According to r2SCAN molecular dynamics, the recoil ejection of Hf from the surface of a-HfO$_2$ with each replaced O exchanged for 2 Br, 0.8 per nm², starting from the bare surface (kick along the outward normal to the Hf atom, which has 5 Hf-O and 1 Hf-Br bonds to the surface and lies 1.65 Å below the highest atom, 1.19 nm² cell at 0 K) (remark: not checked against measurements; a learned potential made the glass) has an est. post-escape outward K.E. of HfBrO$_2$ (recoil energy 19.2 eV) of 0.56 eV, an est. post-escape outward K.E. of HfBrO$_2$ (recoil energy 20.57 eV) of 3 eV and an est. post-escape outward K.E. of HfO$_2$ (recoil energy 33.35 eV) of 13.42 eV.